Computed values

[rev-vdW-DF2] bare (0001)-oriented Ru, band of the torsion of CH3 bonded to three Ru (one mode per cell) at the reacting site before the step Me* → CH2* + H* (earlier: Me is adsorbed alone), 1.0 nm² cell (remark: not checked against measurements): infrared intensity per cell for polarization perpendicular to the surface = 0.0 km/mol
[GGA-PBEsol] Si(100)-(2×1) with coadsorbed NH₂ and H (one pair per dimer, all NH₂ along one edge of the dimer row), band of the scissor of NH2 bonded to Hf and Si (one mode per cell) at the reacting site after the step N-H* + Hf(NEtMe)4 → N-Hf(NEtMe)3* + HNEtMe, 1.2 nm² cell (remark: not checked against measurements; the product may have lower forms): infrared intensity per cell for polarization perpendicular to the surface = 2.0 km/mol
[rev-vdW-DF2] a-SiO₂ surface at a coverage of 4.1 OH/nm², band of the antisymmetric deformation of CH3 bonded to C (mixed with the scissor of CH2 bonded to two C; 2 modes per cell) at the reacting site before the step O-H* + O-Si(nPr)Cl2* → (O)2Si(nPr)Cl* + HCl (earlier: Si(nPr)Cl3 binds at O-H and loses Cl as HCl), 1.5 nm² cell (remark: not checked against measurements; one small patch, and a learned potential made the glass): infrared intensity per cell for polarization perpendicular to the surface = 1.8 km/mol
[r²SCAN+rVV10] a-InGaZnO₄ surface at a coverage of 6.9 OH/nm², band of the O-H stretch of weakly hydrogen-bonded OH bonded to Ga (one mode per cell) at the reacting site before the step O-H* + Si2Cl6 → O-Si(SiCl3)Cl2* + HCl (SiCl3 = trichlorosilyl), 1.2 nm² cell (remark: not checked against measurements; one small patch, and a learned potential made the glass): infrared intensity per cell for polarization perpendicular to the surface = 1.0 km/mol
[rev-vdW-DF2] otherwise H-saturated Ge(110) surface, band of the twist of BH2 bonded to two Ge (mixed with the wag of H bonded to B and Ge; one mode per cell) at the reacting site after the step B2H6(g) → BH3* + BH3(g) (at two bonded surface atoms (bare Ge and bare Ge)), 1.4 nm² cell (remark: not checked against measurements; the product may have lower forms): infrared intensity per cell for polarization perpendicular to the surface = 3.2 km/mol
[GGA-PBEsol] bare (110)-oriented Mo, band of the scissor of CH2 bonded to two Mo and O (one mode per cell) at the reacting site after the step OMe* → H2C=O* + H* (earlier: OMe is adsorbed alone), 1.1 nm² cell (remark: not checked against measurements; the product may have lower forms): infrared intensity per cell for polarization perpendicular to the surface = 3.4 km/mol
[GGA-PBEsol] β-Si3N4(10-10) with 4.5 NH2 and 4.5 NH per nm², band of the rock of CH3 bonded to Si (mixed with the antisymmetric Si-C stretch of CH3 bonded to Si; motion of the slab's own bonds; the 3rd highest in wavenumber of 3 such; 2 modes per cell) at the reacting site after the step N-H* + SiMe3(NMe2) → N-SiMe3* + HNMe2, 1.3 nm² cell (remark: not checked against measurements; the product may have lower forms; less sure, as it couples to atoms that were held; rough, from few k-points): total in-plane IR intensity per cell (both components added) = 130 km/mol
[GGA-PBEsol] aminated m-HfO₂(001) carrying 3.8 μ2-NH₂ and 3.8 μ2-OH per nm², band of the symmetric N-H stretch of NH2 bonded to two Hf (3 modes per cell) at the reacting site before the step N-H* + HfCl4 → N-HfCl3* + HCl, 1.1 nm² cell (remark: not checked against measurements; rough, from few k-points): total in-plane IR intensity per cell (both components added) = 0.8 km/mol
[rev-vdW-DF2] AlN(101̄0) passivated with one NH₂ group on every outermost Al and one H atom on every outermost N, band of the symmetric N-H stretch of weakly hydrogen-bonded NH2 bonded to Al (2 modes per cell) at the reacting site before the step N-H* + N-Hf(NH2)3* → (N)2Hf(NH2)2* + NH3 (earlier: HfCl4 binds at N-H and loses Cl as HCl, then NH3 replaces the grafted group's Cl with NH2, releasing HCl (three times)), 0.9 nm² cell (remark: not checked against measurements): infrared intensity per cell for polarization perpendicular to the surface = 14 km/mol
[r²SCAN+rVV10] a-Al₂O₃ surface at a coverage of 7.2 OH/nm², band of the bend of OH bonded to two Al (the highest in wavenumber of 3 such; 2 modes per cell) at the reacting site before the step O-H* + HfCl4 → O-HfCl3* + HCl, 1.1 nm² cell (remark: not checked against measurements; one small patch, and a learned potential made the glass; other bonds also changed, which the equation doesn't show): infrared intensity per cell for polarization perpendicular to the surface = 23 km/mol
[rev-vdW-DF2] clean Si0.5Ge0.5(001)-2×1, band of the bend of SiH bonded to two Ge and Si (2 modes per cell) at the reacting site after the step GeH4(g) → GeH3* + H* (at the two atoms of one dimer (bare Si and bare Si)), 2.5 nm² cell (remark: not checked against measurements; the product may have lower forms): infrared intensity per cell for polarization perpendicular to the surface = 0.4 km/mol
[r²SCAN+rVV10] bare GaN(10-10), band of the symmetric C-H stretch of CH3 bonded to N (2 modes per cell) at the reacting site after the step SiMe3(NMe2) → SiMe3* + NMe2*, 1.0 nm² cell (remark: not checked against measurements; the product may have lower forms): infrared intensity per cell for polarization perpendicular to the surface = 19 km/mol